Simulation summary

Q: What does RPBE ΔSCF on r2SCAN+rVV10 geometries give for a surface Ti atom (bonded to 5 N, and to S of the adsorbate; 0.1 Å below the adsorbate-free surface's top heavy atom) beside intact adsorbed EtSH on clean TiN(100) surface (areal coverage of 0.86 per square nanometer) (remark: its lab check passed, but had no case like this)?
A: The core-level Ti 2p3/2 binding-energy shift (relative to the substrate's own line) is 0.05 eV.